Calculated properties

## rock-salt NaF in Fm3̄m, biaxially strained by -1.5% in the (111) plane
PBEsol results
theoretical VBM–CBM gap: 6.32 eV
measured: unstrained NaF (Fm-3m): band gap 11.5 eV (approximate)

## TaMg₂O₃ in C2/m
HSE06 results
theoretical VBM–CBM gap: 0.00 eV

## Ag₂BaSiTe₃Se in Cm
HSE06 results
theoretical VBM–CBM gap: 1.09 eV

## NbW₄ in P1̄
r2SCAN results
theoretical VBM–CBM gap: 0.00 eV

## BaNiSn3 in I4mm
SG4 results
theoretical VBM–CBM gap: 0.00 eV

## AlInPAs in P3m1
MN15-L results
theoretical VBM–CBM gap: 1.81 eV

## PtNiMo₂Ti₈ in I4/mmm, biaxially strained by -1.5% in the (100) plane
HSE06 results
theoretical VBM–CBM gap: 0.00 eV

## Ge2Zn3O5 in Cm
r²SCAN0 results
theoretical VBM–CBM gap: 4.25 eV

## Zn₃Mg₂S₃Te₂ in R3m, -1% strain applied along the [11̄00] axis
CAM-B3LYP results
remark: doubtful: the k-mesh, or the interpolation on it, may be too coarse
theoretical VBM–CBM gap: 4.90 eV

## Ti2AlC in R3m
HSE06 results
theoretical VBM–CBM gap: 0.00 eV
measured: Ti2AlC (MAX phase, P63/mmc): band gap 0 eV (a metal, no gap)

## NiGe2 in Pnnm, on the lattice of PtGe2
HSE06 results
theoretical VBM–CBM gap: 0.00 eV

## GaIrTaLi in F4̄3m
HSE06 results
theoretical VBM–CBM gap: 1.47 eV

## BiIn₂AgS₂ in I4̄m2
r²SCAN+D3(BJ) results
theoretical VBM–CBM gap: 0.00 eV

## Al₃PAs₂ in P6₃mc, in the Ga₃PAs₂ lattice
HSEsol results
theoretical VBM–CBM gap: 2.27 eV

## MoB₂ in I4₁/amd
LAK results
theoretical VBM–CBM gap: 0.00 eV
measured: MoB2 (hexagonal, P6/mmm): band gap 0 eV (metallic, no gap)

## Ag₂MgSbS₄ in I4̄2m
LDA results
theoretical VBM–CBM gap: 0.00 eV

## In₆Zr in Fm3̄m
rSCAN results
theoretical VBM–CBM gap: 0.00 eV

## Al₃PdHf₂ in R3̄m, in the Hf₂NiAl₃ lattice
M06-SX results
theoretical VBM–CBM gap: 0.00 eV

## Al2Ga2AsSb3 in Pmm2
HSE12 results
theoretical VBM–CBM gap: 1.13 eV

## AlRhPt₂ in P4/mmm
r²SCAN+SOC results
theoretical VBM–CBM gap: 0.00 eV

## GaTlSSe in R3m
MGGAC results
theoretical VBM–CBM gap: 1.03 eV

## SnZrRaBaO₆ in F4̄3m
HSE06 results
theoretical VBM–CBM gap: 5.77 eV

## WCa₂Se₅ in C2
r2SCAN results
theoretical VBM–CBM gap: 0.63 eV

## SiCl₃ in R3̄
HSE06+D3 results
theoretical VBM–CBM gap: 6.40 eV

## CuNa₄KO₂Se in P4/mmm
vdW-DF3-opt1 results
theoretical VBM–CBM gap: 1.54 eV

## GeO₂ in Ima2, -2% strain applied along the [100] axis
TASK results
theoretical VBM–CBM gap: 5.66 eV
measured: unstrained GeO2 (rutile, P42/mnm): band gap 4.6 eV

## Sn₃HfSSe₇ in P3m1
B3LYP results
theoretical VBM–CBM gap: 1.55 eV

## AgLiO₂ in C2/m
HSE06 results
theoretical VBM–CBM gap: 2.13 eV

## TaTi₂Sb in P4/mmm
r2SCAN results
theoretical VBM–CBM gap: 0.00 eV

## Ga₂CaS₂Se₂ in Cccm, in the SrGa₂S₂Se₂ lattice
LDA results
theoretical VBM–CBM gap: 2.06 eV

## Al₂PAs in P3m1, in the Ga₂PAs lattice
optB86b-vdW results
theoretical VBM–CBM gap: 1.58 eV

## TaNb6Ag in Pm-3
HSE06 results
theoretical VBM–CBM gap: 0.00 eV